| Formula | System | Method | Remark | +2/+1 trap level above the valence band edge of 4H-SiC [eV] |
|---|---|---|---|---|
| C dangling bond (backed by three Si, a C adatom over a second-layer C) with added NH2 near the interface of SiO2 on the polar faces of 4H-SiC | 0.4 Å inside the amorphous SiO2 layer from interface 1, which it forms with the Si face ((0001)) of 4H-SiC | HISS | one site in one model; a lower structure may be missing; the passivant also bonds to other atoms; the defect moves or rebonds away from this site; the same calculation in HSE06 missed its lab check | 1.36 |